DFT results

Y5Pb3 [P63/mcm] was studied in PBE+D3, where its total magnetic moment per atom equals 0.00 μB per atom. niobium iron antimonide half-Heusler was studied in r2SCAN meta-GGA, where its total magnetic moment per atom equals 0.00 μB per atom.